Simulation summary

With DD-r2SCAN, we obtain for the (Si<sub>Hf</sub> + H<sub>i</sub>) complex in m-HfO<sub>2</sub> (spin magnetic moments of 1 and 0 μB in charge states 0 and -1, respectively) (remark: one charge is never the lowest (negative U); one vibration describes it poorly; such barriers missed their lab check, and real ones can be far lower) a classical activation energy for electron capture at charge 0, from the CC diagram of 0.34 eV and a Marcus activation energy for electron capture by the defect in charge state 0 of 0.12 eV.